Simulation summary

With r2SCAN, we obtain for LaCo4Cu (P-6m2) a smallest cobalt–cobalt separation d_min of 2.47 Å, a distance between the nearest cobalt and copper atoms of 2.48 Å and a distance between the nearest lanthanum and cobalt atoms of 2.90 Å.
With r2SCAN, we obtain for Ba3Cu2Pt7 (R-3m, rhombohedral) a distance between the nearest platinum and copper atoms of 2.59 Å, a smallest platinum–platinum separation d_min of 2.79 Å, a distance between the nearest barium and copper atoms of 3.22 Å and a distance between the nearest barium and platinum atoms of 3.24 Å.
Calculations on IN2PuSm (P2_1/m, monoclinic) with r2SCAN yield a distance between the nearest plutonium and nitrogen atoms of 2.13 Å, a distance between the nearest samarium and nitrogen atoms of 2.32 Å and a distance between the nearest samarium and iodine atoms of 3.38 Å.
With r2SCAN, we obtain for YPtAl (P21/m) a distance between the nearest platinum and aluminum atoms of 2.57 Å and a distance between the nearest yttrium and platinum atoms of 2.78 Å.
Calculations on Fe2RuTa (P4mm, tetragonal) with r2SCAN yield a smallest iron–iron separation d_min of 2.53 Å, a distance between the nearest tantalum and iron atoms of 2.64 Å and a distance between the nearest iron and ruthenium atoms of 2.65 Å.
Calculations on MgPd3Ti2 (P4/mmm, tetragonal) with r2SCAN yield a distance between the nearest titanium and palladium atoms of 2.74 Å and a distance between the nearest magnesium and palladium atoms of 2.77 Å.
Calculations on C10H12O4 (P-1, triclinic) with r2SCAN+rVV10 yield a distance between the nearest carbon and hydrogen atoms of 1.08 Å and a distance between the nearest carbon and oxygen atoms of 1.22 Å.
Calculations on As3Ca2CuPd4 (P-4m2, tetragonal) with r2SCAN yield a distance between the nearest palladium and arsenic atoms of 2.41 Å, a distance between the nearest palladium and copper atoms of 2.49 Å and a distance between the nearest calcium and arsenic atoms of 3.24 Å.
Calculations on GaMnPt6 (P4/mmm, tetragonal) with r2SCAN yield a distance between the nearest platinum and gallium atoms of 2.76 Å, a smallest platinum–platinum separation d_min of 2.76 Å and a distance between the nearest manganese and platinum atoms of 2.77 Å.
Calculations on NiSc2Zn (P4/mmm, tetragonal) with r2SCAN yield a distance between the nearest scandium and nickel atoms of 2.80 Å and a distance between the nearest scandium and zinc atoms of 2.80 Å.
Calculations on Al3MgPt (P2_1/m, monoclinic) with r2SCAN yield a distance between the nearest platinum and aluminum atoms of 2.49 Å and a distance between the nearest magnesium and platinum atoms of 2.78 Å.
With r2SCAN+rVV10, we obtain for ErK2PuTe4 (P2/m, monoclinic) a distance between the nearest erbium and tellurium atoms of 3.07 Å, a distance between the nearest plutonium and tellurium atoms of 3.14 Å and a distance between the nearest potassium and tellurium atoms of 3.45 Å.